{"compound": "w-Zn0.67Mg0.33O(0001) capacitor (Pd(111) electrodes, shorted, V = 0)", "system": "8 cation planes thick, ordered alloy with zigzag chains of the rarer cation, fcc Pd strained to fit the film, abrupt single-domain model", "method": "r2SCAN+rVV10", "remark": "not checked against measurements", "film-center-to-bulk ratio of out-of-plane polarization [%]": 100}